First-principles data

Task: estimate the r2SCAN+rVV10 result for SnGeBi₂Te₅ [R3m].
Answer: unit-cell edge length a 4.324 angstrom and cell length c 54.96 angstrom

Q: What does r2SCAN meta-GGA give for ScNi₂P₂ [P3̄m1]?
A: The unit-cell edge length a is 3.705 angstrom and the cell length c is 6.026 angstrom.

Q: What does DFT-LDA give for a neutral Pd antisite on the Au site (PdAu) (site 2 of 2) in PdAu₄Ag₅ [P4/mmm] (periodic cell with 40 atoms)?
A: The average DOS within approximately ±0.4 eV of the Fermi level is 0.328 states/eV per atom.

Q: What does r2SCAN meta-GGA give for the (100) surface of AgGaO₂ [Pna2₁] (10.9-Å-thick slab)?
A: The surface formation energy is 0.99 J/m².

Q: What does HSE06 hybrid DFT give for an In-for-Sn substitution (InSn) (4-fold site) in Sr₂Ag₄GaSn₃ [C222] (1/9 substitution) (remark: doubtful: it includes the strain energy of another functional's geometry)?
A: The energy of substitution is 0.06 eV.

Q: What does BEEF-vdW give for a Sb-for-S substitution (SbS) (3-fold site) in Tl₂Cu₂ZrS₄ [P1̄] (1/12 substitution) (remark: doubtful: the moment doesn't fit the electron count, so bands are partly filled on this k-mesh)?
A: The total spin magnetic moment of the cell is 0.777 μ_B and the maximum site-projected spin moment is 0.094 μ_B.

Q: What does DFT-LDA give for NbCo2Te3 [P21/m]?
A: The average DOS within approximately ±0.4 eV of the Fermi level is 0.929 states/eV per atom and the maximum site-projected spin moment is 1.161 μ_B.

Task: estimate the HSE06 hybrid DFT result for an As-for-Si substitution (AsSi) in Zn₂SiO₄-V [Imma] (1/4 substitution).
Answer: calculated largest energy gap near the Fermi level 1.010 eV, calculated HOMO-LUMO gap 0.979 eV, total spin magnetic moment of the cell 1 μ_B and maximum site-projected spin moment 0.219 μ_B
As measured, undoped Zn2SiO4 (willemite, R-3) has a band gap of 5.4 eV.

Q: What does HSE06 hybrid DFT give for the (110) surface of NbNi₄Al₅ [P4/mmm] (8.1-Å-thick slab)?
A: The vacuum work function is 4.63 eV.

Task: estimate the DFT-LDA result for a Bi-for-Sb substitution (BiSb) (next to 1 Au, 2 Pd and 1 Sb) in Pd₃AuSb₈ [R3̄] (1/16 substitution) (remark: doubtful: it includes the strain energy of another functional's geometry).
Answer: energy of substitution 0.29 eV

Q: What does DFT-LDA give for a Ge-for-C substitution (GeC) (next to 3 Mo and 1 Ta) in TaMoSiC₃ [P3m1] (1/12 substitution) (remark: doubtful: the average over energy may be far from the value at the Fermi level itself, and can even change the other way)?
A: The average DOS within approximately ±0.4 eV of the Fermi level is 0.338 states/eV per atom.

Q: What does r2SCAN meta-GGA give for the (110) surface of Ti₂NbCN₂ [I4mm] (6.4-Å-thick slab) (remark: doubtful)?
A: The average DOS within approximately ±0.2 eV of the Fermi level is 0.382 states/eV per atom.